Simulation summary

Within HSE06 on r2SCAN geometries, Mn interstitial at the 90° Shockley partial dislocation in Si in Fd-3m, #227 (Burgers vector 1/6⟨112⟩, line along ⟨110⟩, glide plane (111), core structure: glide set, with the double-period reconstruction, one defect per 15.4 Å of line) (remark: the same calculation in r2SCAN missed its lab check) is found to have a defect–dislocation interaction energy at defect charge q = +1, with attraction counted as positive of 0.40 eV, a defect–dislocation interaction energy at defect charge q = +2, with attraction counted as positive of 0.43 eV and a defect–dislocation interaction energy at defect charge q = 0, with attraction counted as positive of 0.39 eV. N_As at the As core of the 90° Shockley partial dislocation in As1 Ga1 in F-43m, #216 (Burgers vector 1/6⟨112⟩, line along ⟨110⟩, glide plane (111), core structure: glide set, with the double-period reconstruction, one defect per 16.0 Å of line) was studied in DFT-r2SCAN (remark: this method missed its lab check in Si), where its defect–dislocation interaction energy at defect charge q = 0, with attraction counted as positive equals 0.89 eV. Within dielectric-dependent r2SCAN hybrid on r2SCAN geometries, the C vacancy at the Si core of the 90° Shockley partial in SiC in F-43m (Burgers vector 1/6⟨112⟩, line along ⟨110⟩, glide plane (111), core structure: glide set, with the double-period reconstruction, one defect per 12.3 Å of line) (remark: the same calculation in r2SCAN missed its lab check in Si) is found to have a defect–dislocation interaction energy at defect charge q = +2, with attraction counted as positive of 1.36 eV.